DFT results

Compound, Symmetry, System, Theory, Remark, Result, experimental value
SnCuO2, P4mm, "sheet, 4 layers", PBE+D3(BJ), doubtful, work function 5.2 eV, -
monoclinic Hf2ZrS6, C2/m, -, PET-OMat-S+D3(BJ) (machine-learned potential), -, formation energy -1.7 eV per atom, -
1T-SnS2, -, "nanosheet, 1 layer", PBE+D3(BJ), -, electron affinity 5.2 eV, SnS2 (P-3m1): electron affinity = 4.2 eV
Bi4Sb4SeSTe10, P1, -, LDA, -, mean distance from S to its 3 nearest neighbours 2.704 Å, -
monoclinic Hf2TiS6, C2/m, "point defect Ti_Hf^{×}, 27-atom cell", HSE06, -, theoretical widest gap near the Fermi level 1.249 eV; theoretical gap between filled and empty levels 1.249 eV, -
Cs2Ge2Cl3Br3, Cm, "neutral Br-on-Cl antisite (1-fold site), 30-atom cell", PBEsol, -, mean outward shift of the defect site's first shell of neighbours 0.103 Å; largest shift of a host atom 0.103 Å, -
cubic Co, Fm-3m, "(110) facet, 16.2 Å film", SevenNet-0 (machine-learned potential), -, surface energy 2.3 J/m², "Co (Fm-3m): mean surface energy = 2.282 J/m² (high temperature, near melting point)"
Bi4Sb2Te9, C2/m, "sheet, 1 layer", LDA, doubtful: it includes the strain energy of another functional's geometry, formation energy -0.1 eV per atom, -